Computed values

gaseous Ru(HCOO)Cl3 was studied in PW6B95-D3(BJ)//ωB97X-V, where its E_S − E_T equals 5.8 kJ mol⁻¹ and its energy of the quintet relative to the triplet equals 23.3 kJ/mol.
gaseous Mo(NH2)Cl3 was studied in PBE0-D3(BJ)//ωB97X-D3(BJ) (remark: the singlet is spin-contaminated, so the true gap may be twice this), where its E_S − E_T equals 29.1 kJ mol⁻¹.
gaseous Ni(EtCp)(HCOO) was studied in PBE0-D3(BJ)//ωB97X-D3(BJ) (remark: the singlet is spin-contaminated, so the true gap may be twice this), where its E_S − E_T equals 26.5 kJ mol⁻¹.
gaseous Mo(NH2)3Cl was studied in PBE0-D3(BJ)//ωB97X-D3(BJ), where its E_S − E_T equals 20.5 kJ mol⁻¹.